Simulation summary

calcite-type iron borate (R-3c, rhombohedral) (+1.6% uniaxial strain parallel to [0001]) was studied in r2SCAN meta-GGA (remark: not the ground state), where its unit-cell parameter a equals 4.629 Å, its c-axis lattice parameter equals 14.71 Å, its D$_{calc}$ equals 4.184 g/cc, its average distance from each atom to its closest neighbor equals 1.511 Å, its minimum first-shell distance around O equals 1.379 Å and its largest O–ligand distance in the first coordination shell equals 1.379 Å. In the lab, unstrained FeBO3 (calcite structure, R-3c) shows a = 4.626, c = 14.496 Å. In the lab, unstrained FeBO3 (trigonal, R-3c) shows a density of 4.28 g/cm³ (298 K, X-ray density).
Within GGA-PBEsol, Cs$_{2}$CdS$_{2}$O$_{6}$ (R-3m, rhombohedral) (external pressure of 3 GPa) is found to have a unit-cell parameter a of 5.572 Å, a c-axis lattice parameter of 19.93 Å, a D$_{calc}$ of 5.004 g/cc, an average distance from each atom to its closest neighbor of 1.887 Å, a minimum first-shell distance around O of 1.549 Å and a largest O–ligand distance in the first coordination shell of 1.549 Å.